DFT results

Within r2SCAN+rVV10, a free-standing (010) slab of monoclinic (P21/c) ZrO<sub>2</sub> with 6 cation layers (1 substitutional (NH)_O per 27 Å² of each surface) (remark: not checked against measurements) is found to have a cation interlayer relaxation Δd_1,2 vs. bulk (counted from the surface inward, top and bottom averaged) of -8.4 %, a cation interlayer relaxation Δd_2,3 vs. bulk (counted from the surface inward, top and bottom averaged) of 1.7 % and a cation interlayer relaxation Δd_3,4 vs. bulk (counted from the surface inward, top and bottom averaged) of -0.7 %.

Within r2SCAN+rVV10, an antipolar Pbca HfO<sub>2</sub> (210) slab in vacuum (3 cation layers) (bare slab, Miller indices for a 10.0 × 5.2 × 5.0 Å cell) (remark: this method missed its lab check; it may have no barrier to the lower form; only metastable) is found to have a bulk-referenced out-of-plane strain between cation planes 1 and 2 (labeled from the higher-vacuum-level side) of -1.9 % and a bulk-referenced out-of-plane strain between cation planes 2 and 3 (labeled from the higher-vacuum-level side) of -11.8 %.

Within r2SCAN+rVV10, a free-standing (-111) slab of monoclinic (P21/c) Hf<sub>0.5</sub>Zr<sub>0.5</sub>O<sub>2</sub> with 5 cation layers (interleaved Hf and Zr planes, top and bottom surfaces each with 6 H<sub>2</sub>O adsorbed per 44 Å² cell) (remark: not checked against measurements; some molecules are loosely bound and turn easily; sensitive to the arrangement of H) is found to have a bulk-referenced out-of-plane strain between cation planes 1 and 2 (labeled from the higher-vacuum-level side) of 0.0 %, a bulk-referenced out-of-plane strain between cation planes 2 and 3 (labeled from the higher-vacuum-level side) of 0.3 %, a bulk-referenced out-of-plane strain between cation planes 3 and 4 (labeled from the higher-vacuum-level side) of 0.2 % and a bulk-referenced out-of-plane strain between cation planes 4 and 5 (labeled from the higher-vacuum-level side) of 0.0 %.